| Formula | Case | Functional | Remark | Result |
|---|---|---|---|---|
| extra Ru atom in amorphous hydrogenated SiC (SiC:H) containing 42% H | 0 charge state, average over supercells | r2SCAN | the glass is a bond-switching model | net spin moment (at the start of migration) 0 μB; distance from Ru to its nearest atom (at the start of migration) 1.59 Å; strain energy of the glass (at the start of migration) 4.80 eV |
| an O vacancy near the interface of Al2O3 on Si(001) | 4.3 Å into the amorphous Al2O3 from interface 1, the upper (001) face of Si against Al2O3, at a site bonded to 3 Al | HSE06 | one site in one model | net spin moment (charge state +1) 1 μB; shortest distance across the vacancy, Al-Al (charge state +1) 3.41 Å; largest Hirshfeld spin of one atom, on Al (charge state +1) 0.41 μB |
| Pd-for-Mo substitution in a freestanding 2H-phase MoS2 monolayer | - | HSE06 | such sites, shapes and spins missed their lab check | net spin moment (charge +2) 0.0 μB; distance from the Pd atom to its nearest neighbour, S (charge +2) 2.32 Å; Bader charge of the Pd atom (charge +2) 0.28 e; net spin moment (charge +1) 1 μB; distance from the Pd atom to its nearest neighbour, S (charge +1) 2.31 Å; Bader charge of the Pd atom (charge +1) 0.30 e |
| near-interface oxygen vacancy in a-HfO2/a-Al2O3 | 0.5 Å deep in the a-Al2O3 layer measured from interface 2, bonded to 2 Al and 1 Hf | HSE06 | one site in one model | net spin moment (charge state -1) 1 μB; shortest distance across the vacancy, Al-Hf (charge state -1) 3.01 Å; largest Hirshfeld spin of one atom, on Hf (charge state -1) 0.27 μB |
| SiO2 layer on Si(001) (model no. 4) | Si dangling bond (backed by three Si, a centre of the Pb family) near the interface, 1.3 Å from interface 1 on the Si side | HSE06 | one site in one model | net spin moment (charge state -1) 0.00 μB; length of the Si atom's shortest bond, to Si (charge state -1) 2.335 Å; intrinsic atomic orbital (IAO) charge of the Si atom (charge state -1) -0.40 e |
| O_i near the a-HfO2/a-In3GaZn2O8 interface | 0.4 Å into the amorphous In3GaZn2O8 from interface 1, bonded to 1 Hf + 1 O + 2 Zn at charge 0, bonded to 2 In + 2 Zn at charge -2 | HSE06 | one site in one model | net spin moment (charge state -1) 1 μB; length of the O atom's shortest bond, to Zn (charge state -1) 1.942 Å; intrinsic atomic orbital (IAO) charge of the O atom (charge state -1) -1.07 e; largest Hirshfeld spin of one atom, on O (charge state -1) 0.71 μB |
| interstitial H near the interface of nitrided SiO2 on 4H-SiC(11-20) | 1.5 Å into the 4H-SiC from interface 2, bonded to 1 N at charge +1, bonded to 2 Si at charge -1 | HSE06 | one site in one model; its depth differs with its charge | net spin moment (charge state -1) 0.00 μB; length of the H atom's shortest bond, to Si (charge state -1) 1.755 Å; intrinsic atomic orbital (IAO) charge of the H atom (charge state -1) -0.31 e |
| H_i near the interface of Al0.25Ga0.75N grown pseudomorphically on GaN(0001) | site in GaN, distance to interface 1 = 2.7 Å, GaN(0001) of Ga polarity next to Al0.25Ga0.75N, q = +1: bound to 1 N, q = -1: bound to 3 Ga | HSE06 | one site in one model | net spin moment (charge state -1) 0.00 μB; length of the H atom's shortest bond, to Ga (charge state -1) 1.833 Å; intrinsic atomic orbital (IAO) charge of the H atom (charge state -1) -0.25 e |
| O vacancy with added 2 F near the interface of HfO2/SiO2 on Si0.75Ge0.25(001) strained to Si | in amorphous SiO2 on top of Si0.75Ge0.25(001), 0.1 Å away from their boundary, interface 1 | HSE06 | one site in one model | net spin moment (charge state +1) 1 μB; largest Hirshfeld spin of one atom, on Si (charge state +1) 0.48 μB |
| Ag_Sn defect in a free-standing 1T-SnS2 monolayer | - | HSE06 | such sites, shapes and spins missed their lab check | net spin moment (charge -2) 1 μB; distance from the Ag atom to its nearest neighbour, S (charge -2) 2.55 Å; Bader charge of the Ag atom (charge -2) 0.57 e |
| an N vacancy with added 2 F near the interface of Si3N4 on Si(001) | 0.1 Å into the Si from interface 1 | HSE06 | one site in one model | net spin moment (charge state +1) 0.00 μB |
| one Ar atom on free-standing graphene with a ten-atom hole (two fused rings) whose 8 rim atoms each carry one H | physisorbed configuration | r2SCAN+rVV10 | - | net spin moment 0.00 μB |
| O vacancy with added F near the amorphous HfO2/amorphous InGaZn4O7 interface | at a depth of 0.6 Å in amorphous InGaZn4O7 from interface 1 | HSE06 | one site in one model | net spin moment (charge state +1) 0.00 μB; length of the F atom's shortest bond, to Ga (charge state +1) 1.912 Å; intrinsic atomic orbital (IAO) charge of the F atom (charge state +1) -0.51 e |
| an O vacancy with added F near the interface of amorphous Al2O3 on amorphous In3GaZn2O8 | 2.2 Å into the amorphous Al2O3 from interface 1 | HSE06 | one site in one model | net spin moment (charge state +1) 0.00 μB; length of the F atom's shortest bond, to Al (charge state +1) 1.748 Å; intrinsic atomic orbital (IAO) charge of the F atom (charge state +1) -0.51 e |
| interstitial hydrogen near the interface of SiO2 with Si0.75Ge0.25(110) pseudomorphically strained to Si | in Si0.75Ge0.25, 0.6 Å from interface 2, bonds to 2 Si in charge state +1, to 1 Si in charge state -1 | HSE06 | one site in one model | net spin moment (charge state -1) 0.00 μB; length of the H atom's shortest bond, to Si (charge state -1) 1.515 Å; intrinsic atomic orbital (IAO) charge of the H atom (charge state -1) -0.16 e |
| an O vacancy with added H near the interface of amorphous SiO2 on amorphous InGaZnO4 (model 2) | 2.3 Å into the amorphous InGaZnO4 from interface 1 | HSE06 | one site in one model | net spin moment (charge state +1) 0.00 μB; length of the H atom's shortest bond, to Zn (charge state +1) 1.746 Å; intrinsic atomic orbital (IAO) charge of the H atom (charge state +1) -0.34 e |